Simulation summary

According to LDA, a Na dopant on a Ba site in BaSrCuO<sub>2</sub>Br [R3m] (site fraction 1/4) has a calculated ε(lowest unoccupied) − ε(highest occupied) of 0.000 eV. According to GFN1-xTB (tight binding), a neutral Ge monovacancy (site 4 of 4) in SiGe [Pmm2] (calculated in a cell of 24 atoms) has a calculated ε(lowest unoccupied) − ε(highest occupied) of 0.000 eV. At the TPSS level, a Bi dopant on a W site (site 1 of 3) in W<sub>3</sub>MoSSe<sub>7</sub> [P3m1] (11.1% Bi doping) shows a calculated ε(lowest unoccupied) − ε(highest occupied) of 0.000 eV. According to PBE, neutral Sc on the Al site in Sc<sub>3</sub>AlN<sub>4</sub> [C2/m] (calculated in a cell of 32 atoms) has a calculated ε(lowest unoccupied) − ε(highest occupied) of 0.147 eV. At the PBE level, a neutral Li monovacancy (site 2 of 4) in Li<sub>4</sub>Nb<sub>3</sub>Mn<sub>3</sub>Te<sub>2</sub>O<sub>16</sub> [Cm] (calculated in a cell of 28 atoms) (remark: not the ground state) shows a calculated ε(lowest unoccupied) − ε(highest occupied) of 0.099 eV and a calculated maximum gap around the Fermi energy of 0.233 eV. At the revPBE level, an As dopant on a Si site in Ge<sub>5</sub>Si [I-4m2] (site fraction 1/5) shows a calculated ε(lowest unoccupied) − ε(highest occupied) of 0.000 eV. At the mBJ level, a neutral S monovacancy in galena (lead monosulfide) [Fm-3m] (calculated in a cell of 32 atoms) shows a calculated ε(lowest unoccupied) − ε(highest occupied) of 0.000 eV. According to PBE, N substituting for O (next to 3 Cd and 1 Sn) in inverse spinel Cd2SnO4 [Imma] (1 in 16) (remark: doubtful: the moment doesn't fit the electron count, so bands are partly filled on this k-mesh) has a calculated ε(lowest unoccupied) − ε(highest occupied) of 0.000 eV. According to PBE, Sb substituting for Se in HfSn2S5Se [P3m1] (1 in 4) has a calculated ε(lowest unoccupied) − ε(highest occupied) of 0.000 eV. At the HSEsol level, a Ru dopant on an In site (site 3 of 4) in In<sub>2</sub>AlP<sub>2</sub>Sb [P3m1] (site fraction 1/12) (remark: doubtful: the step to a band edge, which was taken from another method's bands, may not hold here) shows a calculated ε(lowest unoccupied) − ε(highest occupied) of 0.000 eV. At the WC level, a neutral O monovacancy (3-fold site) in CuFeMn<sub>2</sub>O<sub>6</sub> [R3] (calculated in a cell of 40 atoms) shows a calculated ε(lowest unoccupied) − ε(highest occupied) of 0.000 eV. At the PBE level, neutral In on the As site in In<sub>2</sub>AsSb [P3m1] (calculated in a cell of 36 atoms) shows a calculated ε(lowest unoccupied) − ε(highest occupied) of 0.000 eV. At the PBEsol level, Sr<sub>2</sub>AsF [P4/mmm] (with -3% equibiaxial strain parallel to (001) in the ordered crystal's frame) shows a calculated ε(lowest unoccupied) − ε(highest occupied) of 0.020 eV. According to LDA, a Nb dopant on a Sn site (site 1 of 4) in Sn<sub>4</sub>S<sub>5</sub>Se<sub>3</sub> [Pm] (12.5% Nb doping) has a calculated ε(lowest unoccupied) − ε(highest occupied) of 0.000 eV. According to B3LYP, Zr<sub>3</sub>Te<sub>2</sub>S [R32] has a calculated ε(lowest unoccupied) − ε(highest occupied) of 0.000 eV. At the PBE level, kesterite Cu2ZnSnSe4 [I-4] (remark: doubtful: the k-points may have missed a band edge, or a crossing of bands) shows a calculated ε(lowest unoccupied) − ε(highest occupied) of 0.025 eV.